Relaxed structures from a DFT study of interstitial H near the interface of Al2O3 on Ge(001)

They can include metastable forms and reference structures, such as a clean host or a free molecule. Learned potentials proposed many of the starting structures, and made any amorphous part.

A periodic cell (Al52Ge96H5O90, charge -1), relaxed in r2SCAN:
243
Lattice="11.3521 0 0 0 11.3521 0 0.9681 0.4424 29.8057" pbc="T T T"
O 8.524 8.757 0.072
Ge 5.039 10.571 0.423
Ge 2.076 1.964 0.51
Ge 4.408 4.235 0.462
Ge 7.493 1.426 0.683
Ge 10.614 4.881 0.733
Ge 1.091 6.547 0.802
Ge 7.473 7.448 0.825
Ge 9.887 9.712 0.865
Ge 3.375 0.327 1.881
Ge 5.993 2.945 1.902
Ge 0.324 3.039 1.916
Ge 3.101 5.749 1.941
Ge 5.856 8.805 1.982
Ge 8.869 5.862 2.094
Ge 0.259 8.48 2.06
Ge 8.798 0.073 2.183
Ge 1.781 10.127 3.21
Ge 4.493 7.256 3.329
Ge 10.314 1.557 3.383
Ge 7.365 4.413 3.36
Ge 4.667 1.6 3.488
Ge 1.795 4.311 3.455
Ge 7.369 10.006 3.538
Ge 10.217 7.235 3.615
Ge 0.396 0.139 4.773
Ge 8.834 2.981 4.774
Ge 5.965 5.857 4.776
Ge 3.113 8.69 4.755
Ge 6.022 0.141 4.901
Ge 3.2 2.951 4.897
Ge 0.354 5.753 4.86
Ge 8.808 8.654 4.971
Ge 10.262 4.36 6.244
Ge 1.735 7.248 6.233
Ge 4.559 10.06 6.228
Ge 1.779 1.519 6.277
Ge 7.463 1.569 6.271
Ge 4.597 4.43 6.256
Ge 7.381 7.203 6.297
Ge 10.293 10.109 6.253
Ge 8.889 0.163 7.696
Ge 0.331 2.95 7.661
Ge 6.023 2.994 7.666
Ge 3.169 5.842 7.662
Ge 8.854 5.786 7.66
Ge 0.322 8.652 7.668
Ge 5.974 8.665 7.666
Ge 3.19 11.456 7.689
Ge 4.609 1.551 9.095
Ge 10.319 1.551 9.127
Ge 1.749 4.394 9.08
Ge 7.468 4.374 9.085
Ge 10.25 7.223 9.097
Ge 4.574 7.258 9.085
Ge 1.763 10.046 9.081
Ge 7.418 10.082 9.082
Ge 6.049 5.847 10.419
Ge 3.148 2.941 10.505
Ge 8.881 2.958 10.512
Ge 11.687 5.806 10.522
Ge 3.15 8.645 10.515
Ge 8.827 8.658 10.504
Ge 0.423 11.491 10.511
Ge 6.036 11.507 10.545
Ge 4.646 4.412 11.765
Ge 10.311 4.334 11.95
Ge 7.397 7.221 11.93
Ge 4.529 10.099 11.914
Ge 10.302 10.095 11.851
Ge 1.808 1.503 12.044
Ge 7.524 1.544 11.969
Ge 1.739 7.242 11.964
Ge 6.069 3.076 13.207
Ge 3.242 5.754 13.225
Ge 8.857 5.772 13.293
Ge 5.927 8.678 13.288
Ge 11.63 8.709 13.34
Ge 11.643 2.859 13.445
Ge 9.048 11.518 13.371
Ge 3.231 11.431 13.532
H 5.084 2.201 13.997
Ge 7.448 10.108 14.545
Ge 1.963 4.226 14.638
Ge 7.449 4.39 14.745
Ge 10.228 7.234 14.675
Ge 4.462 7.253 14.721
Ge 1.581 10.148 14.887
Ge 10.133 1.686 15.118
Ge 11.831 5.778 15.781
Ge 4.157 0.402 15.858
Ge 6.583 0.494 15.979
Ge 6.221 6.093 15.962
Ge 8.588 8.545 15.998
Ge 2.71 8.351 16.136
Ge 3.173 2.604 16.195
Ge 7.89 2.569 16.341
Ge 11.871 0.471 16.567
O 7.45 7.245 16.656
O 1.453 7.027 16.803
H 11.086 5.075 16.935
O 1.618 2 17.114
O 6.333 3.179 17.363
O 9.107 9.439 17.379
H 6.926 11.326 17.371
O 3.518 8.937 17.531
O 3.542 3.538 17.687
O 5.741 5.861 17.699
O 8.67 2.39 18.034
O 11.653 11.017 18.083
O 6.435 9.142 18.18
Al 5.189 4.24 18.387
Al 6.575 7.34 18.527
Al 1.777 3.19 18.562
Al 0.934 6.762 18.557
Al 4.747 9.143 18.689
O 1.649 5.113 18.81
Al 6.999 2.423 18.94
O 11.354 3.097 19.012
Al 8.307 9.366 18.964
O 5.72 1.29 19.176
O 1.193 8.325 19.181
O 10.697 6.215 19.323
O 8.103 7.574 19.387
Al 11.64 9.788 19.364
Al 9.814 2.25 19.518
O 5.062 7.667 19.601
O 6.563 3.953 19.735
O 4.326 4.806 19.832
O 10.009 9.183 19.847
O 4.41 10.392 19.898
O 7.659 10.656 20.019
Al 11.133 4.6 20.051
O 2.44 3.038 20.225
Al 5.975 11.304 20.169
O 8.057 1.886 20.312
Al 2.662 4.944 20.327
Al 9.742 7.448 20.317
O 10.216 0.717 20.544
O 9.695 3.762 20.689
O 1.315 10.702 20.683
Al 5.574 4.434 21.13
O 2.916 6.589 21.087
Al 3.055 10.481 21.065
Al 8.496 0.319 21.318
O 1.006 4.989 21.288
Al 4.492 7.494 21.269
Al 11.576 0.45 21.631
Al 8.326 3.124 21.575
O 5.604 6.121 21.73
O 11.125 7.401 21.716
O 8.736 6.972 21.813
Al 2.686 2.4 21.855
Al 1.353 6.637 21.918
O 3.408 0.659 21.998
O 3.481 9.002 21.992
O 6.221 11.528 21.955
O 4.53 3.291 22.053
O 6.211 8.511 22.117
O 0.927 1.9 22.314
O 7.207 4.212 22.347
Al 7.035 6.975 22.282
O 8.742 1.679 22.552
O 8.461 10.349 22.661
Al 4.875 0.614 23.034
Al 9.999 7.109 23.047
Al 6.727 9.879 23.093
O 11.231 10.897 23.142
O 2.54 3.257 23.487
O 1.678 6.729 23.583
Al 3.827 9.08 23.744
Al 4.262 3.465 23.801
O 5.083 10.394 23.853
Al 0.862 2.695 24.033
O 7.365 6.441 23.955
Al 9.718 10.257 23.955
Al 7.079 4.584 24.103
O 10.349 5.792 24.227
O 9.962 8.463 24.172
O 4.803 1.834 24.298
Al 8.827 1.838 24.26
O 10.259 2.893 24.418
O 4.409 7.612 24.379
O 5.272 4.775 24.522
Al 1.016 10.916 24.538
O 7.343 2.76 24.589
O 2.559 10.023 24.625
Al 12.098 5.929 24.714
O 7.114 9.13 24.83
O 1.288 1.235 25.039
O 8.997 11.578 24.988
O 0.84 4.242 25.169
Al 9.909 4.401 25.385
Al 4.884 6.352 25.424
Al 7.626 7.479 25.364
O 11.198 10.067 25.575
O 8.131 4.714 25.677
Al 10.699 8.262 25.931
Al 5.152 1.477 26.039
O 11.994 6.978 26.138
O 6.556 11.739 26.181
Al 7.279 3.246 26.343
Al 6.402 9.982 26.268
Al 3.221 10.146 26.349
O 3.703 0.579 26.438
O 9.026 7.645 26.407
O 6.323 6.893 26.46
O 2.748 3.096 26.631
Al 2.104 1.441 26.736
O 3.757 5.88 26.705
Al 8.374 11.687 26.734
O 5.621 2.989 26.817
Al 0.896 3.839 26.946
O 2.737 8.506 26.949
O 4.858 9.602 26.946
O 8.476 2.152 26.951
O 10.432 4.051 27.04
O 1.68 10.974 27.214
Al 2.131 6.83 27.258
O 7.898 9.967 27.322
Al 11.253 10.574 27.426
O 11.926 2.168 27.48
Al 3.463 4.34 27.589
O 10.699 8.909 27.649
O 9.973 11.747 27.562
Al 10.128 2.276 27.764
O 1.769 5.082 27.851
Al 8.969 8.673 27.943
Al 6.393 6.827 28.267
Al 3.874 8.615 28.415
O 6.253 5.187 28.853
O 7.997 7.462 28.896
H 5.56 10.518 28.88
O 2.608 1.366 28.98
O 2.548 7.322 28.959
Al 2.129 11.046 28.982
O 5.241 7.79 29.053
H 10.997 5.048 29.168
O 3.962 3.776 29.344
O 11.764 10.798 29.291
O 9.633 2.596 29.439
O 3.29 9.922 29.436
O 7.339 0.742 29.66

A periodic cell (Al52Ge96H5O90, charge -1), relaxed in r2SCAN:
243
Lattice="11.3521 0 0 0 11.3521 0 0.9681 0.4424 29.8057" pbc="T T T"
O 8.527 8.769 0.066
Ge 5.035 10.604 0.402
Ge 2.075 1.984 0.496
Ge 4.408 4.25 0.466
Ge 7.484 1.444 0.676
Ge 10.599 4.906 0.724
Ge 1.082 6.564 0.808
Ge 7.468 7.469 0.832
Ge 9.883 9.728 0.872
Ge 3.352 0.348 1.851
Ge 0.301 3.046 1.885
Ge 5.978 2.958 1.902
Ge 3.086 5.756 1.944
Ge 5.834 8.826 1.958
Ge 8.851 5.877 2.089
Ge 0.244 8.497 2.07
Ge 8.778 0.087 2.18
Ge 1.763 10.166 3.194
Ge 4.473 7.282 3.316
Ge 10.29 1.585 3.37
Ge 1.757 4.323 3.444
Ge 7.341 4.438 3.352
Ge 4.626 1.619 3.473
Ge 7.334 10.025 3.528
Ge 10.187 7.254 3.613
Ge 3.077 8.716 4.723
Ge 0.363 0.162 4.758
Ge 8.796 3 4.755
Ge 5.936 5.879 4.764
Ge 5.971 0.156 4.883
Ge 3.16 2.97 4.888
Ge 0.318 5.773 4.855
Ge 8.771 8.673 4.964
Ge 7.401 1.597 6.236
Ge 10.212 4.384 6.235
Ge 4.558 4.459 6.238
Ge 1.701 7.298 6.198
Ge 4.518 10.068 6.223
Ge 10.251 10.141 6.239
Ge 1.731 1.546 6.274
Ge 7.343 7.224 6.297
Ge 8.805 0.184 7.648
Ge 5.971 3.015 7.645
Ge 3.125 5.892 7.608
Ge 0.272 8.668 7.638
Ge 3.138 0.118 7.674
Ge 0.275 2.98 7.658
Ge 8.804 5.802 7.668
Ge 5.933 8.678 7.677
Ge 1.698 4.481 9.019
Ge 4.557 1.569 9.074
Ge 10.195 1.582 9.076
Ge 7.394 4.394 9.088
Ge 4.526 7.259 9.087
Ge 10.208 7.254 9.088
Ge 1.698 10.067 9.061
Ge 7.38 10.105 9.086
Ge 3.088 3.026 10.392
Ge 11.61 11.494 10.419
Ge 5.994 0.185 10.543
Ge 8.794 2.98 10.523
Ge 5.98 5.838 10.455
Ge 11.637 5.837 10.513
Ge 3.084 8.653 10.497
Ge 8.781 8.664 10.504
Ge 1.5 1.754 11.744
Ge 4.553 4.391 11.81
Ge 10.23 4.384 11.931
Ge 7.37 7.216 11.935
Ge 4.549 10.039 11.88
Ge 10.234 10.118 11.882
Ge 7.441 1.566 12.013
Ge 1.696 7.265 11.969
H 2.413 0.823 12.762
Ge 5.918 3.015 13.309
Ge 3.171 5.771 13.257
Ge 8.803 5.782 13.299
Ge 5.884 8.623 13.293
Ge 11.5 2.9 13.418
Ge 11.635 8.758 13.36
Ge 8.945 11.506 13.416
Ge 3.384 11.139 13.692
Ge 1.791 4.287 14.622
Ge 7.349 10.071 14.598
Ge 10.192 7.277 14.68
Ge 4.717 1.468 14.816
Ge 7.453 4.31 14.77
Ge 4.465 7.208 14.76
Ge 1.651 10.066 15.011
Ge 10.133 1.633 15.143
Ge 11.709 5.799 15.84
Ge 6.514 0.47 16.03
Ge 6.25 6.042 15.978
Ge 8.558 8.553 16.02
Ge 3.098 2.766 16.107
Ge 2.736 8.256 16.209
Ge 7.958 2.469 16.393
Ge 0.569 0.418 16.577
O 7.458 7.219 16.677
O 1.419 6.958 16.871
H 10.966 5.08 16.98
O 1.771 1.884 17.111
O 6.379 3.126 17.394
O 9.091 9.475 17.381
H 6.002 11.447 17.406
O 3.547 9.025 17.526
O 3.569 3.544 17.647
O 5.762 5.833 17.715
O 8.714 2.326 18.089
O 11.696 10.981 18.1
O 6.469 9.128 18.203
Al 5.243 4.211 18.395
Al 6.6 7.32 18.536
Al 1.842 3.121 18.584
Al 0.958 6.717 18.615
Al 4.778 9.138 18.703
O 1.662 5.049 18.852
Al 7.048 2.408 18.994
O 11.416 3.021 19.007
Al 8.336 9.348 18.986
O 1.244 8.286 19.218
O 5.761 1.29 19.257
O 10.728 6.166 19.357
O 8.133 7.551 19.394
Al 11.686 9.753 19.39
Al 9.867 2.198 19.552
O 5.073 7.648 19.597
O 6.618 3.957 19.74
O 4.363 4.753 19.835
O 10.048 9.143 19.843
O 4.454 10.376 19.927
O 7.697 10.64 20.045
Al 11.21 4.545 20.057
O 2.498 2.982 20.238
Al 6.016 11.283 20.22
Al 9.773 7.412 20.331
O 8.099 1.87 20.366
Al 2.708 4.897 20.355
O 10.254 0.671 20.567
O 9.776 3.709 20.709
O 1.355 10.677 20.701
Al 5.624 4.409 21.14
O 2.958 6.55 21.099
Al 3.094 10.457 21.089
O 1.061 4.941 21.319
Al 4.527 7.474 21.28
Al 8.535 11.646 21.357
Al 8.407 3.099 21.623
Al 11.616 0.422 21.658
O 5.648 6.102 21.722
O 11.167 7.365 21.726
O 8.773 6.958 21.825
Al 2.727 2.366 21.882
Al 1.396 6.601 21.936
O 3.451 0.632 22.023
O 3.511 8.974 22.007
O 6.267 11.502 21.999
O 4.575 3.279 22.07
O 6.245 8.494 22.119
O 0.967 1.876 22.33
Al 7.071 6.96 22.29
O 7.268 4.198 22.353
O 8.81 1.648 22.59
O 8.501 10.318 22.682
Al 4.911 0.586 23.068
Al 10.037 7.093 23.059
Al 6.761 9.852 23.116
O 11.269 10.876 23.163
O 2.581 3.233 23.502
O 1.72 6.709 23.598
Al 4.302 3.446 23.818
Al 3.849 9.055 23.763
O 5.111 10.362 23.874
O 7.398 6.429 23.962
Al 9.757 10.238 23.981
Al 0.899 2.681 24.054
Al 7.116 4.572 24.109
O 10.383 5.775 24.233
O 10.002 8.444 24.185
O 4.838 1.816 24.318
Al 8.866 1.821 24.3
O 10.294 2.883 24.435
O 4.443 7.585 24.375
O 5.309 4.761 24.531
O 7.376 2.751 24.589
O 2.587 10.011 24.638
Al 1.046 10.907 24.566
Al 12.131 5.918 24.727
O 7.147 9.11 24.842
O 9.027 11.554 25.009
O 1.32 1.226 25.062
O 0.877 4.231 25.178
Al 9.938 4.392 25.394
Al 4.912 6.336 25.435
Al 7.657 7.459 25.379
O 11.219 10.059 25.591
O 8.161 4.707 25.683
Al 10.726 8.251 25.948
Al 5.183 1.462 26.061
O 12.02 6.971 26.145
O 6.585 11.723 26.19
Al 7.309 3.237 26.346
Al 6.43 9.965 26.278
O 9.056 7.633 26.421
Al 3.248 10.141 26.364
O 3.73 0.571 26.456
O 6.349 6.879 26.468
O 2.771 3.094 26.646
O 3.775 5.878 26.708
Al 2.135 1.437 26.774
O 5.66 2.973 26.826
Al 8.4 11.67 26.752
O 8.518 2.14 26.927
O 4.884 9.589 26.949
Al 0.918 3.834 26.956
O 10.457 4.052 27.048
O 2.762 8.501 26.953
O 1.702 10.965 27.227
Al 2.149 6.83 27.268
O 7.924 9.953 27.331
Al 11.276 10.567 27.447
O 11.944 2.165 27.492
Al 3.473 4.348 27.601
O 9.993 11.737 27.587
O 10.729 8.899 27.664
Al 10.15 2.273 27.774
O 1.782 5.085 27.857
Al 8.997 8.665 27.961
Al 6.413 6.823 28.276
Al 3.891 8.608 28.425
O 6.265 5.185 28.858
O 8.013 7.458 28.903
H 5.56 10.55 28.858
O 2.629 1.37 28.959
O 2.558 7.326 28.966
Al 2.15 11.047 28.999
O 5.259 7.785 29.06
H 10.984 5.095 29.153
O 3.972 3.793 29.332
O 11.785 10.803 29.304
O 9.628 2.613 29.434
O 3.313 9.921 29.439
O 7.343 0.766 29.631

A periodic cell (Al52Ge96H5O90, net moment 1 μB), relaxed in r2SCAN:
243
Lattice="11.3521 0 0 0 11.3521 0 0.9681 0.4424 29.8057" pbc="T T T"
O 8.526 8.745 0.081
Ge 5.038 10.561 0.401
Ge 2.073 1.952 0.509
Ge 4.406 4.225 0.472
Ge 7.487 1.416 0.677
Ge 10.605 4.871 0.714
Ge 1.084 6.534 0.803
Ge 7.471 7.436 0.828
Ge 9.886 9.702 0.872
Ge 3.372 0.304 1.862
Ge 5.984 2.926 1.904
Ge 0.308 3.028 1.901
Ge 3.088 5.734 1.945
Ge 5.842 8.793 1.967
Ge 8.862 5.844 2.085
Ge 0.252 8.464 2.063
Ge 8.782 0.06 2.182
Ge 1.78 10.113 3.195
Ge 4.481 7.246 3.321
Ge 10.299 1.549 3.373
Ge 1.771 4.296 3.45
Ge 7.354 4.4 3.351
Ge 4.65 1.573 3.477
Ge 7.348 9.991 3.531
Ge 10.2 7.218 3.607
Ge 0.39 0.127 4.746
Ge 3.097 8.673 4.748
Ge 8.815 2.969 4.768
Ge 5.951 5.842 4.762
Ge 5.998 0.121 4.897
Ge 3.175 2.921 4.875
Ge 0.327 5.736 4.858
Ge 8.79 8.637 4.958
Ge 4.578 4.394 6.216
Ge 10.23 4.351 6.245
Ge 1.715 7.23 6.223
Ge 4.534 10.04 6.228
Ge 10.293 10.096 6.216
Ge 1.746 1.511 6.271
Ge 7.438 1.554 6.259
Ge 7.362 7.189 6.286
Ge 8.889 0.145 7.646
Ge 3.142 5.784 7.615
Ge 0.294 2.94 7.661
Ge 5.992 2.98 7.651
Ge 8.82 5.774 7.665
Ge 0.295 8.638 7.652
Ge 5.953 8.639 7.662
Ge 3.155 11.444 7.675
Ge 4.551 7.177 9.032
Ge 7.446 10.06 9.03
Ge 4.571 1.537 9.079
Ge 10.258 1.546 9.115
Ge 1.718 4.379 9.073
Ge 7.422 4.36 9.085
Ge 10.227 7.214 9.091
Ge 1.719 10.047 9.069
Ge 6.095 0.171 10.448
Ge 6.002 5.808 10.446
Ge 3.102 8.556 10.408
Ge 3.105 2.923 10.508
Ge 8.819 2.953 10.52
Ge 11.663 5.809 10.518
Ge 8.8 8.633 10.512
Ge 11.688 11.474 10.502
Ge 4.761 9.847 11.59
Ge 4.567 4.39 11.808
Ge 10.246 4.36 11.931
Ge 7.381 7.181 11.938
Ge 10.227 10.106 11.878
Ge 1.636 1.569 12.011
Ge 7.449 1.555 12.008
Ge 1.711 7.265 11.963
H 3.764 10.708 12.613
Ge 3.174 5.766 13.247
Ge 5.928 3.034 13.296
Ge 8.832 5.761 13.312
Ge 5.926 8.619 13.279
Ge 11.612 8.756 13.346
Ge 8.962 11.516 13.416
Ge 11.518 2.898 13.452
Ge 2.876 0.303 13.681
Ge 1.785 4.317 14.633
Ge 7.351 10.099 14.589
Ge 4.454 7.227 14.732
Ge 10.178 7.3 14.681
Ge 4.645 1.558 14.79
Ge 7.43 4.333 14.767
Ge 1.487 10.145 15.027
Ge 10.102 1.666 15.149
Ge 11.755 5.884 15.832
Ge 6.443 0.492 15.986
Ge 6.238 6.077 15.98
Ge 8.545 8.582 16.026
Ge 3.09 2.833 16.124
Ge 2.753 8.373 16.158
Ge 7.897 2.498 16.386
Ge 11.849 0.487 16.624
O 7.454 7.244 16.673
O 1.493 7.052 16.83
H 11.035 5.188 17
O 1.756 1.929 17.112
O 6.356 3.151 17.385
O 9.093 9.5 17.381
H 5.951 11.499 17.379
O 3.587 9.123 17.461
O 3.558 3.58 17.674
O 5.754 5.862 17.713
O 8.686 2.337 18.062
O 6.468 9.16 18.197
O 11.649 11.081 18.16
Al 5.226 4.243 18.406
Al 6.587 7.353 18.545
Al 1.825 3.156 18.588
Al 0.975 6.773 18.594
Al 4.775 9.183 18.692
O 1.662 5.101 18.828
Al 7.032 2.425 18.991
O 11.394 3.068 18.991
Al 8.332 9.377 18.99
O 5.76 1.289 19.226
O 1.243 8.357 19.167
O 10.736 6.22 19.339
O 8.125 7.579 19.392
Al 11.668 9.803 19.403
Al 9.853 2.226 19.545
O 5.05 7.684 19.58
O 6.591 3.97 19.734
O 4.35 4.792 19.844
O 10.038 9.173 19.848
O 4.441 10.402 19.928
Al 11.187 4.59 20.043
O 7.69 10.664 20.048
O 2.478 3.021 20.239
Al 6.007 11.302 20.224
Al 2.691 4.936 20.346
Al 9.767 7.443 20.333
O 8.093 1.898 20.355
O 10.244 0.704 20.572
O 9.754 3.748 20.692
O 1.343 10.702 20.715
Al 5.61 4.433 21.147
O 2.936 6.591 21.085
Al 3.084 10.483 21.095
O 1.043 4.975 21.301
Al 4.514 7.503 21.27
Al 8.527 0.318 21.359
Al 8.396 3.126 21.619
Al 11.603 0.45 21.666
O 5.637 6.131 21.712
O 11.156 7.393 21.726
O 8.763 6.974 21.821
Al 2.715 2.395 21.882
Al 1.382 6.624 21.938
O 3.44 0.658 22.024
O 3.505 8.997 22.007
O 6.257 11.531 21.997
O 4.561 3.298 22.071
O 6.237 8.518 22.114
O 0.955 1.903 22.333
O 7.249 4.216 22.35
Al 7.061 6.981 22.29
O 8.796 1.676 22.586
O 8.49 10.342 22.685
Al 4.9 0.607 23.07
Al 10.025 7.105 23.06
Al 6.753 9.871 23.119
O 11.255 10.894 23.166
O 2.568 3.255 23.506
O 1.712 6.714 23.599
Al 4.29 3.463 23.821
Al 3.845 9.07 23.762
O 5.103 10.382 23.874
O 7.389 6.441 23.959
Al 9.745 10.251 23.985
Al 0.889 2.694 24.058
Al 7.106 4.585 24.111
O 10.375 5.785 24.234
O 9.989 8.455 24.185
O 4.823 1.832 24.324
Al 8.853 1.835 24.298
O 10.283 2.893 24.442
O 4.435 7.601 24.383
O 5.3 4.775 24.53
O 7.364 2.763 24.594
O 2.577 10.016 24.64
Al 1.037 10.912 24.565
Al 12.123 5.923 24.729
O 7.135 9.121 24.844
O 9.013 11.569 25.012
O 1.311 1.232 25.059
O 0.866 4.239 25.188
Al 9.929 4.402 25.403
Al 4.902 6.346 25.436
Al 7.644 7.469 25.378
O 11.207 10.065 25.59
O 8.151 4.717 25.687
Al 10.717 8.254 25.947
Al 5.166 1.472 26.066
O 12.013 6.973 26.15
O 6.57 11.733 26.2
Al 6.418 9.974 26.281
Al 7.295 3.247 26.35
O 9.046 7.635 26.418
Al 3.239 10.138 26.365
O 3.719 0.57 26.46
O 6.339 6.885 26.472
O 2.765 3.088 26.65
O 3.772 5.874 26.713
Al 2.121 1.434 26.764
O 5.64 2.988 26.833
Al 8.386 11.68 26.755
O 8.498 2.15 26.944
Al 0.914 3.835 26.963
O 2.756 8.499 26.961
O 4.875 9.592 26.96
O 10.45 4.054 27.058
O 1.69 10.962 27.227
Al 2.147 6.824 27.269
O 7.912 9.957 27.335
Al 11.261 10.57 27.442
O 11.937 2.163 27.496
Al 3.48 4.335 27.601
O 9.981 11.742 27.588
O 10.714 8.903 27.664
Al 10.141 2.275 27.775
O 1.787 5.078 27.869
Al 8.983 8.662 27.954
Al 6.4 6.818 28.278
Al 3.888 8.607 28.429
O 6.251 5.178 28.866
O 8.006 7.447 28.901
H 5.566 10.512 28.855
O 2.616 1.353 28.978
O 2.558 7.318 28.969
Al 2.138 11.031 28.993
H 10.983 5.045 29.15
O 5.254 7.783 29.072
O 11.774 10.792 29.308
O 9.63 2.599 29.447
O 3.967 3.763 29.357
O 3.304 9.914 29.452
O 7.339 0.735 29.646
